First-principles data

Hf3TeCl7 [Cm] by r2SCAN+rVV10 → nearest neighbours (Hf–Cl) 2.49 Å, nearest neighbours (Hf–Te) 2.75 Å
Ti4Pd5Ag [P4/mmm] by r2SCAN meta-GGA → formation energy -0.48 eV/atom